TmYBC₂ in I4mm by r²SCAN -> density ρ 6.92 g/cc, energy relative to competing phases 9 meV per atom, density of states at the Fermi energy 0.42 per eV per atom
Sr₂CuSi in P6₃/mmc by r2SCAN+rVV10 -> average volume per atom 31 Å³/atom